Computed values

hydroxylated (101) face of α-cristobalite (SiO2) bearing 4.9 Q³ silanols per nm², etch step (*O)ZrF3 + H2O(g) → *OH + ZrF3(OH)(g) (H2O breaking the last Zr-O back bond; once the site has reacted with 2 HF; Zr in place of the reacting Si atom; the site also has a dative bond to *OH), supercell cross-section 1.63 nm² | r²SCAN+rVV10 | change in the cell's outward dipole (after the step, with any gaseous product gone, from the surface before the step): 0.75 e Å